DFT results

one-shot HSE06 on r2SCAN+rVV10 orbitals and geometries run on a free-standing (101) film of 6 cation layers cut from tetragonal (P42/nmc) ZrO2, indexed on a 3.6 × 3.6 × 5.2 Å cell, bare, doped with 2 Ga for Zr and 1 O vacancy per 45 Å² cell, dopants in the second cation layer (remark: not checked against measurements) finished: E_sol per Ga (β-Ga2O3 → monoclinic ZrO2) = 0.513 eV per Ga
PBEsol on r2SCAN+rVV10 geometries run on freestanding rutile-type TiO2 (P42/mnm) nanosheet with (110) faces and a thickness of 6 cation layers, 2×1 cell, bare, 2 Ga_Ti + 1 V_O per 38 Å² cell, dopants in the second cation layer (remark: not checked against measurements) finished: solution energy (taking up β-Ga2O3 and giving off rutile TiO2) = 0.896 eV per Ga, doping-induced shift of the dopant-side vacuum level relative to the far-side vacuum level = 0.40 eV
r2SCAN on r2SCAN+rVV10 geometries run on slab model of the orthorhombic Pca21 Hf0.5Zr0.5O2 (001) surface (free-standing, 6 cation layers), P ∥ c, Hf/Zr layer-ordered, 1×2 supercell, passivated by 2 OH⁻ on the +P face and 2 H⁺ on the −P face, 2 Ga_Hf + 1 V_O per 53 Å², dopants in the central layers (remark: not checked against measurements; the doped film is only metastable; includes a lasting rearrangement of the host; includes a rearrangement of a face) finished: E_sol per Ga (β-Ga2O3 → monoclinic HfO2) = 0.676 eV per Ga
r2SCAN on r2SCAN+rVV10 geometries run on free-standing (0001)-cut membrane of corundum-structured Al2O3 (R-3c) comprising 7 cationic layers, bare (2×2) cell, 1 Ga_Al per 78 Å², dopants in the outermost cation layer, indexed on a 4.8 × 4.8 × 13.0 Å cell (remark: not checked against measurements) finished: solution energy (taking up β-Ga2O3 and giving off corundum) = -0.364 eV per Ga, doping-induced shift of the dopant-side vacuum level relative to the far-side vacuum level = -0.02 eV